DFT results

When TaNb<sub>3</sub>Te<sub>8</sub> (space group P-6m2) is calculated with r2SCAN+rVV10, the E<sub>f</sub> is -0.51 eV per atom.
When a Ta<sub>2</sub>C(01-11)/PrNbO<sub>4</sub>(010) stack is calculated with r2SCAN+rVV10 (remark: this method failed a lab check: work of separation), the work of separation W<sub>sep</sub> is 1.55 J m⁻².
When a WSe<sub>2</sub>(0001)/tetragonal BaTiO<sub>3</sub>(100) stack is calculated with r2SCAN+rVV10, the work of separation W<sub>sep</sub> is 0.539 J m⁻², the smallest cross-interface atomic separation is 2.96 angstrom and the interface dipole is -0.321 eV.
When lead fluoride sulfate (Pb<sub>2</sub>(SO<sub>4</sub>)F<sub>2</sub>) (space group C2/c) is calculated with an optimally tuned hybrid (PBE-based), the tuned short-range Fock exchange fraction α is 32.6 % and the ⟨r²⟩ − ⟨r⟩² of the Wannier function used for tuning is 1.94 Å².